With LAK on r²SCAN geometries, we obtain for an In atom (neighbours O at 2.00, 2.06 and 2.23 Å; H at 1.83 Å; nearest metal Zn at 3.24 Å; 1.83 Å from the defect) at an O vacancy holding one H (charge +1; as H on metal; the missing O was bonded to 2 In and 1 Zn; nearest metals Zn at 2.1 Å, In at 2.1 Å, In at 2.1 Å, Ga at 3.0 Å and Zn at 3.5 Å) in amorphous InGaZnO4 (cooled at 3 K/ps) (remark: such values missed their lab check, which had only other elements; a learned potential made the glass) a ¹¹⁵In quadrupole coupling C_Q (eQV_zz/h) of -341 MHz and an EFG asymmetry parameter η of 0.74.